DFT-HSE06 run on DyCuAs2 (P4/nmm, #129) (remark: doubtful) finished: density of states within about 0.2 eV of the Fermi energy = 0.188 states/eV per atom
DFT-r2SCAN run on Sc3Pd2Zn, (110) film, about 9 Å thick, with Au for the outermost Pd finished: density of states within about 0.2 eV of the Fermi energy = 0.813 states/eV per atom
DFT-r2SCAN run on MgLaSn (I4/mmm, #139), (100) face, 9.1-Å-thick slab finished: density of states within about 0.2 eV of the Fermi energy = 0.668 states/eV per atom
r2SCAN+SOC run on Sc6SeS5 (C2/m, #12), (010) face, 5.5-Å-thick slab finished: density of states within about 0.2 eV of the Fermi energy = 0.655 states/eV per atom